Relaxed structures from a DFT study of these cases:
- Mg in place of one Ti atom 0.2 Å below the Si/Ti-terminated Ti5Si3(0001) surface
- Mg in place of one Ti atom 1.1 Å below the Si/Ti-terminated Ti5Si3(0001) surface
- Mg in place of one Ti atom 3.8 Å below the Si/Ti-terminated Ti5Si3(0001) surface
- Mg in place of one Ti atom 5.1 Å below the Si/Ti-terminated Ti5Si3(0001) surface

They can include metastable forms, forms that only their symmetry keeps from distorting, and reference structures, such as a clean host or a free molecule. Many lattices were held, and may come from another functional. Learned potentials proposed many of the starting structures, and made any amorphous part.

A slab (1 Mg, 18 Si and 27 Ti atoms), relaxed in rev-vdW-DF2 with the first 16 atoms held:
46
Lattice="7.4436 0 0 -3.7218 6.4463 0 0 0 26.3" pbc="T T F"
Si 2.915 0 5.5
Ti 5.585 0 5.5
Ti 0.929 1.609 5.5
Si -1.458 2.524 5.5
Si 2.264 3.922 5.5
Ti -2.793 4.837 5.5
Ti 3.722 2.149 6.776
Ti 0 4.298 6.776
Ti 1.858 0 8.052
Si 4.529 0 8.052
Ti -0.929 1.609 8.052
Si 1.458 2.524 8.052
Si -2.264 3.922 8.052
Ti 2.793 4.837 8.052
Ti 3.722 2.149 9.328
Ti 0 4.298 9.328
Si 2.922 0 10.598
Ti 5.597 0 10.61
Ti 0.922 1.597 10.602
Si -1.461 2.531 10.604
Si 2.261 3.915 10.604
Ti -2.8 4.849 10.602
Ti 3.723 2.148 11.875
Ti 0.001 4.299 11.875
Ti 1.845 0 13.133
Si 1.459 2.528 13.147
Si -2.263 3.919 13.148
Si 4.509 0 13.172
Ti 6.516 1.598 13.157
Ti 2.794 4.848 13.157
Ti 3.721 2.165 14.439
Ti 0 4.282 14.439
Si 2.943 0 15.645
Ti 5.605 0 15.695
Ti 0.899 1.595 15.662
Si -1.482 2.565 15.723
Si 2.24 3.881 15.724
Ti 4.62 4.851 15.663
Ti 3.743 2.074 17.151
Ti 0.021 4.373 17.151
Ti -0.878 1.614 18.066
Ti 2.844 4.833 18.066
Si 1.492 2.618 18.2
Si 5.213 3.83 18.202
Mg 1.821 0 18.321
Si 4.686 0 18.332

A slab (1 Mg, 18 Si and 27 Ti atoms), relaxed in rev-vdW-DF2 with the first 16 atoms held:
46
Lattice="7.4436 0 0 -3.7218 6.4463 0 0 0 26.3" pbc="T T F"
Si 2.915 0 5.5
Ti 5.585 0 5.5
Ti 0.929 1.609 5.5
Si -1.458 2.524 5.5
Si 2.264 3.922 5.5
Ti -2.793 4.837 5.5
Ti 3.722 2.149 6.776
Ti 0 4.298 6.776
Ti 1.858 0 8.052
Si 4.529 0 8.052
Ti -0.929 1.609 8.052
Si 1.458 2.524 8.052
Si -2.264 3.922 8.052
Ti 2.793 4.837 8.052
Ti 3.722 2.149 9.328
Ti 0 4.298 9.328
Ti 5.6 0.002 10.601
Ti 0.923 1.596 10.601
Si -1.459 2.534 10.604
Si 2.257 3.916 10.604
Ti 4.642 4.849 10.601
Si -0.798 6.443 10.604
Ti 3.722 2.149 11.869
Ti 0 4.298 11.88
Si 1.454 2.532 13.147
Si -2.256 3.921 13.148
Si 0.802 6.439 13.148
Ti 1.844 0.005 13.155
Ti 6.517 1.594 13.154
Ti 2.804 4.847 13.155
Ti 3.722 2.149 14.411
Ti 0 4.297 14.464
Si 2.931 0.026 15.679
Ti 0.917 1.592 15.698
Si 5.956 2.525 15.679
Si 2.279 3.895 15.68
Ti -2.801 4.856 15.699
Ti 1.884 6.443 15.699
Ti 3.722 2.148 17.126
Mg 0 4.297 17.296
Ti -0.926 1.615 18.095
Ti 2.785 4.835 18.096
Ti -1.859 6.44 18.095
Si 4.574 0.087 18.342
Si 1.51 2.441 18.342
Si 5.08 3.917 18.342

A slab (1 Mg, 18 Si and 27 Ti atoms), relaxed in rev-vdW-DF2 with the first 16 atoms held:
46
Lattice="7.4436 0 0 -3.7218 6.4463 0 0 0 26.3" pbc="T T F"
Si 2.915 0 5.5
Ti 5.585 0 5.5
Ti 0.929 1.609 5.5
Si -1.458 2.524 5.5
Si 2.264 3.922 5.5
Ti -2.793 4.837 5.5
Ti 3.722 2.149 6.776
Ti 0 4.298 6.776
Ti 1.858 0 8.052
Si 4.529 0 8.052
Ti -0.929 1.609 8.052
Si 1.458 2.524 8.052
Si -2.264 3.922 8.052
Ti 2.793 4.837 8.052
Ti 3.722 2.149 9.328
Ti 0 4.298 9.328
Ti 5.603 0.002 10.604
Ti 0.922 1.593 10.604
Si -1.456 2.531 10.602
Si 2.259 3.92 10.602
Ti 4.64 4.851 10.604
Si -0.802 6.442 10.602
Ti 3.722 2.149 11.87
Ti 0 4.298 11.872
Si 4.532 0.017 13.144
Si 1.47 2.513 13.143
Si 5.163 3.916 13.144
Ti 1.847 0.005 13.169
Ti 6.516 1.597 13.17
Ti 2.803 4.845 13.169
Ti 3.722 2.149 14.452
Mg 0 4.297 14.498
Ti 5.628 0.002 15.735
Ti 0.91 1.572 15.735
Ti 4.628 4.872 15.735
Si 2.94 0.036 15.753
Si 5.942 2.528 15.753
Si 2.284 3.882 15.754
Ti 3.722 2.149 17.224
Ti 0 4.298 17.211
Ti 1.874 0.005 18.118
Ti 6.503 1.62 18.117
Ti 2.789 4.821 18.118
Si 1.432 2.49 18.337
Si -2.281 3.961 18.338
Si 0.85 6.441 18.338

A slab (1 Mg, 18 Si and 27 Ti atoms), relaxed in rev-vdW-DF2 with the first 16 atoms held:
46
Lattice="7.4436 0 0 -3.7218 6.4463 0 0 0 26.3" pbc="T T F"
Si 2.915 0 5.5
Ti 5.585 0 5.5
Ti 0.929 1.609 5.5
Si -1.458 2.524 5.5
Si 2.264 3.922 5.5
Ti -2.793 4.837 5.5
Ti 3.722 2.149 6.776
Ti 0 4.298 6.776
Ti 1.858 0 8.052
Si 4.529 0 8.052
Ti -0.929 1.609 8.052
Si 1.458 2.524 8.052
Si -2.264 3.922 8.052
Ti 2.793 4.837 8.052
Ti 3.722 2.149 9.328
Ti 0 4.298 9.328
Si 2.931 0 10.556
Ti 5.592 0 10.612
Ti 0.919 1.6 10.585
Si 5.981 2.528 10.612
Si 2.259 3.918 10.613
Ti 4.641 4.846 10.585
Ti 3.729 2.147 11.886
Ti 0.007 4.299 11.886
Mg 1.753 0 13.187
Si 4.559 0 13.151
Ti -0.919 1.598 13.184
Si 1.474 2.597 13.202
Si 5.196 3.849 13.203
Ti 2.803 4.848 13.184
Ti 3.726 2.11 14.482
Ti 0.005 4.335 14.482
Ti 5.623 0 15.693
Si -1.461 2.546 15.721
Si 2.261 3.899 15.722
Ti 0.928 1.587 15.788
Ti -2.794 4.859 15.79
Si 2.986 0 15.87
Ti 3.738 2.199 17.205
Ti 0.014 4.247 17.205
Ti -0.918 1.614 18.114
Ti 2.803 4.83 18.115
Ti -1.807 6.446 18.212
Si 0.841 6.446 18.255
Si 1.456 2.483 18.369
Si -2.266 3.962 18.372
